Computed values

formula, case, method, remark, result
bixbyite dysprosia, Pd interstitial defect, hybrid DFT (HSE06), -, "shortest Pd–O bond length, q = +4 2.03 Å; shortest Pd–O bond length, q = +3 2.06 Å; shortest Pd–O bond length, q = +2 2.25 Å; shortest Pd–O bond length, q = +1 2.26 Å; shortest Pd–O bond length, q = 0 1.99 Å; shortest Pd–O bond length, q = -2 2.29 Å"
"Hf0.5Zr0.5O2 (polar orthorhombic, No. 29) doped with Y and W on 6.25% and 3.12% of the cation sites respectively", "zero stress, one Zr15Hf14Y2WO64 SQS supercell, coherent switching path through the t-phase", HSE06 on r²SCAN+rVV10 geometries, -, calculated band gap (at the transition state) 4.3 eV
1L MgBr2 on 1L GaSe in parallel orientation with AbbA BcA registry, "atomic planes listed from the bottom, A/B/C for anions, layers strained to share one in-plane unit cell", r²SCAN+rVV10, not checked against measurements, van der Waals gap (distance between facing atomic planes) 3.331 Å; electrostatic potential step Δφ across the slab (vacuum above minus below) 102.9 mV; wavenumber of the rigid-layer shear mode 13.5 cm-1; rigid-layer LBM frequency 27.9 cm-1; transferred electron density Δn (bottom layer → top layer) -2.37 ×10¹² cm⁻²
bare m-HfO2(001) surface, "N atom (bonded to H and 2 Si; donating an H bond to O) of intact adsorbed SiMe3(NHSiMe3), 0.95 nm⁻² coverage", r²SCAN ΔSCF on r²SCAN+rVV10 geometries, "not checked against measurements; the surface is metastable, as it has a lower form; at best metastable, as a reacted form is lower; a bond of the surface opens", shift in N 1s binding energy relative to N bonded to H and 2 Si in SiMe3(NHSiMe3) gas -0.26 eV; initial-state part of the N 1s shift (relative to N bonded to H and 2 Si in gaseous SiMe3(NHSiMe3)) 0.93 eV; final-state (screening) part of the N 1s shift (relative to N bonded to H and 2 Si in gaseous SiMe3(NHSiMe3)) -1.19 eV
amorphous InGaZnO4 (cooled at 3 K/ps), "O atom (neighbours Ga at 1.96 Å (which has 4 O), In at 2.09 Å (5 O), In at 2.17 Å (5 O), Zn at 2.25 Å (5 O); 1.8 Å from the defect) at an O vacancy (charge +2; the missing O was bonded to 2 In and 1 Ga; nearest metals In at 2.0 Å, Ga at 2.1 Å, Ga at 2.5 Å, In at 2.7 Å and Ga at 3.3 Å)", LAK on r²SCAN geometries, such values missed their lab check; a learned potential made the glass, NQCC C_Q for ¹⁷O -2.81 MHz; η (EFG) 0.38
"threefold-coordinated Ge with a dangling bond, bonded to two Ge and one Si, near the interface of SiO2 on strain-relaxed Si0.25Ge0.75(001)", "0.5 Å into the Si0.25Ge0.75 from interface 2, total charge 0, reaction: Ge• + HF → Ge-F + H", HISS, one path at one site in one model; a route with other bond changes is lower; not checked against measurements, saddle-point energy relative to the neutral dangling bond and HF at infinite separation 1.96 eV
a shorted capacitor of wurtzite Al0.67Sc0.33N (0001) on Mo(110) and under Al(111), "8 cation planes thick, ordered alloy with zigzag chains of the rarer cation, bcc Mo and fcc Al strained to fit the film, abrupt single-domain model", r²SCAN+rVV10, "not checked against measurements; an electrode reconstructed; such voltages were far off in lab checks, mostly with the wrong sign", "V_built-in (top-electrode minus bottom-electrode electron barrier, zero electric displacement) -0.18 V"
post-reaction complex of the ligand exchange InF3 + SiH2Cl2 → InHF2 + SiHCl2F in the gas phase, S = 0, ωB97X-D3(BJ), -, relative entropy at 298 K and 1 bar (vs. separated reactants) -143.0 J/(mol K); Hirshfeld partial charge summed over the first reactant's atoms -0.15 e